Computed values

With harmonic transition-state theory on optB88-vdW//rev-vdW-DF2, we obtain for the reaction AlH(EtCp)* → Al(EtCp)* + H* on Al-terminated Ni2Al3(10-11) (remark: the same calculation in rev-vdW-DF2 missed its lab check on barriers) a log10 of the forward rate constant in s⁻¹ at 200 °C of 12.3, a log10 of the forward rate constant in s⁻¹ at 300 °C of 12.4, a log10 of the forward rate constant in s⁻¹ at 400 °C of 12.5 and a log10 of the reverse reaction rate per site in s⁻¹ at unit coverages and 300 °C of 9.9. Calculations on the elementary step Al(C2H5)2(dmap)(ads) → Al(C2H5)2(ads) + dmap(ads) on NiAl(100) with Al termination (dmap: 1-dimethylamino-2-propoxide) with harmonic transition-state theory on optB88-vdW//rev-vdW-DF2 (remark: the same calculation in rev-vdW-DF2 missed its lab check on barriers) yield a log10 of the forward rate constant in s⁻¹ at 200 °C of 9.2, a log10 of the forward rate constant in s⁻¹ at 300 °C of 9.9, a log10 of the forward rate constant in s⁻¹ at 400 °C of 10.4, a log10 of the reverse reaction rate per site in s⁻¹ at unit coverages and 300 °C of 7.0 and a log10 of the reaction probability per incident gas molecule at 300 °C of 0.0.